With optB86b-vdW, we obtain for CaRu2GeAs [I4mm] a volume of 18.1 Å³ per atom.

Calculations on ZrTa2C2 [Immm, orthorhombic] with PET-OMAD-S (machine-learned potential) yield an energy of formation of -0.77 eV per atom.